Q: What does DFT (PBEsol) give for rhombohedral HgCd₄SeTe₄ (No. 160) (remark: without LO-TO splitting)?
A: The highest optical phonon frequency at Γ is 180 cm⁻¹.

Task: estimate the DFT (PBEsol) result for orthorhombic Nb₃Mo₅ (No. 65).
Answer: electrical resistivity at 300 K 4.4 μΩ-cm

Task: estimate the BLYP result for tetragonal LaScAg₂F₈ (No. 139).
Answer: electron effective mass 0.59 mₑ

Task: estimate the optB88-vdW result for tetragonal RhCuAl₃ (No. 107).
Answer: formation energy from the elements -0.46 eV/atom

Q: What does EAM (force field) give for beta1-Cu₃Al (No. 225) (under uniaxial strain of -1.5% in the [111] direction)?
A: The atomic volume is 11.2 Å³ per atom.

Task: estimate the vdW-DF-cx result for orthorhombic La₂Ag₃AuSi₄ (No. 21) (at p = 1.5 GPa).
Answer: density of electronic states g(E) within roughly 0.2 eV on either side of the Fermi level 0.254 states/eV per atom

Q: What does DFT (PBEsol) give for Ca2Cl3F (Pmn21)?
A: The atomic volume is 20.7 Å³ per atom.

Q: What does LAK give for hexagonal TiAg₃ (No. 194)?
A: The density of electronic states g(E) within roughly 0.4 eV on either side of the Fermi level is 0.778 states/eV per atom, the degree of spin polarisation around EF is 33.70 % and the maximum local spin moment is 1.174 μB.